Calculated properties

compound, system, functional, remark, Bader charge on Ga [e], total net charge on the ligands (Bader) [e], displacement of the Ga atom toward the vacuum [Å], minimum bond length of the Ga atom to the surface [Å], number of unbroken bonds between the Ga atom and the surface
hexacoordinate site on the (01-12) face of GaF3, "top Ga atom (originally bonded to 6 F) carrying 1 NMe2 (the surface has 1 F fewer), 2.01 nm² supercell", r2SCAN+rVV10, a state may be metastable, 2.08, -0.34, -0.03, 1.91, 5